First-principles data

Crystal & Symmetry & System & Theory & Remark & Work function φ [eV] \\
\hline
RhLaSr$_{2}$ (11$\bar{2}$0) & R3m & 4.1 Å slab & r2SCAN meta-GGA & doubtful: the cells may differ in a second way, such as a distortion that only some of them made, so their differences needn't come from the stated change & 2.41 \\
CuNb$_{5}$ (110) & P4/mmm & 4.7 Å slab & HSE06 hybrid DFT & - & 4.40 \\
Sn$_{3}$IrCa (100) & I4mm & 7.1 Å slab & HSE06 hybrid DFT & doubtful: the cells may differ in a second way, such as a distortion that only some of them made, so their differences needn't come from the stated change & 4.11 \\
Bi$_{2}$AuPt (11$\bar{2}$0) & R$\bar{3}$m & 8.0 Å slab & r²SCAN+rVV10 & - & 4.43 \\
Al$_{3}$PdCa$_{3}$Ge$_{2}$ (10$\bar{1}$0) & P$\bar{6}$2m & 6.0 Å slab & r2SCAN meta-GGA & - & 3.35 \\
Ir$_{2}$YB$_{2}$ (010) & Fddd & 9.2 Å slab & HSE06 hybrid DFT & - & 4.65 \\
Al$_{5}$Cu (101) & P4/mmm & 8.2 Å slab & HSE06 hybrid DFT & - & 3.86 \\
InZnAu$_{4}$Sr & - & (100) film, t ≈ 7 Å, outermost Au atoms replaced with Pt & GAM & - & 3.59 \\
Y$_{4}$C$_{2}$Te & - & (11-20) film, roughly 7 angstroms thick, using the ordered phase's crystallographic axes, outermost tellurium atoms replaced by sulfur & HSE06 hybrid DFT & doubtful & 2.61 \\
Pd$_{2}$Ca$_{4}$N (100) & I4/mmm & 7.0 Å slab & DFT (PBEsol) & - & 2.87 \\
SnScY (001) & P4/nmm & 8.1 Å slab & BEEF-vdW & - & 3.23 \\
Al$_{2}$NiPd$_{6}$ & - & (001) film, ~12 Å thick ({110} of the parent tetragonal lattice) & HSE06 hybrid DFT & - & 4.82 \\
Sr$_{4}$Sb$_{2}$O (100) & I4mm & 12.3 Å slab & DFT (PBEsol) & - & 3.01 \\
Hf4VGa3 & I4/mcm & (100) surface, 10.4 Å film & HSEsol & - & 4.00 \\
Zn$_{3}$Sr (100) & Pmmn & 8.6 Å slab & r²SCAN+SOC & - & 3.32 \\
Ni$_{5}$Fe$_{3}$ (11$\bar{2}$0) & R3m & 6.2 Å slab & N12 & - & 4.06 \\
RuO$_{3}$ (11$\bar{2}$0) & P6$_{3}$22 & 7.1 Å slab & HSE06 hybrid DFT & - & 7.00 \\
Zn$_{3}$WZr$_{4}$ (110) & P4/mmm & 9.5 Å slab & HSEsol & - & 4.31 \\
Ag$_{2}$Pt$_{3}$ (10$\bar{1}$1) & R$\bar{3}$m & 9.6 Å slab & MVS & - & 4.71 \\
NiPtFe$_{4}$ & - & (110) film, roughly 8 angstroms thick, using the ordered phase's crystallographic axes, outermost iron atoms replaced by ruthenium & HSEsol & doubtful & 5.25 \\
Pd$_{2}$AsSe (001) & P2$_{1}$/c & 11.4 Å slab & DFT (PBEsol) & - & 4.92 \\
Sn$_{3}$TaS$_{2}$Se$_{6}$ & P2/m & sheet, 1 monolayer & rVV10 & doubtful & 5.58 \\
MgYbGe (100) & Pnma & 7.2 Å slab & DFT (PBEsol) & - & 2.37 \\
VRu3 & P63/mmc & (0001) surface, 8.4 Å film & r²SCAN+SOC & - & 4.62 \\
PtAuAg2 & C2/m & (010) surface, 5.6 Å film & r2SCAN meta-GGA & doubtful & 4.54 \\
CuAg$_{2}$SbSe$_{4}$ (100) & I$\bar{4}$2m & 5.7 Å slab & r2SCAN meta-GGA & - & 5.04 \\
Al$_{3}$Cu$_{2}$Rh (11$\bar{2}$0) & P$\bar{3}$m1 & 8.4 Å slab & HISS & - & 4.76 \\
SrBa & - & (10-10) film, t ≈ 11 Å, outermost Ba atoms replaced with Ca & PBEsol+SOC & - & 2.62 \\
Nb2Al3 & C2/m & (100) surface, 10.4 Å film & DFT (PBEsol) & - & 4.13 \\
ZnSc$_{2}$Mg (110) & P4/mmm & 7.0 Å slab & HSE06 hybrid DFT & - & 3.62 \\
ZrTe2 & R-3m & sheet, 1 layer & rVV10 & doubtful & 4.96 \\
InTa$_{4}$ (100) & C2/m & 13.5 Å slab & r²SCAN+SOC & - & 4.26 \\